Simulation summary

[GFN1-xTB (tight binding)] ordered W0.25Mo0.75S2 (space group P-6m2, No. 187), shear strain of +1.12% between the [1-100] and [0001] directions (remark: doubtful: it relaxed to a cell whose proportions differ from the given one's by over 8%): energy relative to the unstrained cell = 0.052 meV/atom, shear stress = 0.089 GPa
[r²SCAN+D3(BJ)] lithium oxide Li2O (space group Fm-3m, No. 225), shear strain of +4.5% between the [001] and [110] directions: energy relative to the unstrained cell = 3.408 meV/atom, shear stress = 3.132 GPa